Compound, System, Theory, Remark, Result
ZnF₂(110) surface, "ligand transfer F* + GeCl4 → Cl* + GeFCl3, which hands Cl to a top Zn atom (originally bonded to 5 F), surface area of 1.65 nm² per cell", ωB97M-V//r2SCAN+rVV10, not checked against measurements, energy of the most strongly bound state found (relative to the separated reactants) -1.11 eV; reaction energy (from the most strongly bound state found to the separated products) 0.93 eV
the gas-phase dissociation MnCp(CO)2(NH3) → Mn(CO)2(NH3) + Cp, -, B2GP-PLYP-D3(BJ)//ωB97X-D3(BJ), not checked against measurements; the double hybrid and the other functionals disagree, bond dissociation energy at 0 K 5.42 eV
reaction Ru(EtCp)2* → Ru(EtCp)* + (EtCp)* on Ru(0001) precovered with 7.5 CO per nm², in-plane cell area 1.59 nm², RPBE//rev-vdW-DF2, the clean surface's value is doubtful; DFT didn't follow the whole path, "energy of the transition state less that on the clean surface, both relative to the gas 0.49 eV"
Rh Σ5 (001) twist GB (fcc) with Nb, "Rh-site substitution at the site of greatest compression, GB area per solute 0.72 nm²", DFT (r2SCAN), this method missed its lab check, segregation energy from a substitutional site in bulk Rh (negative if bound) 0.08 eV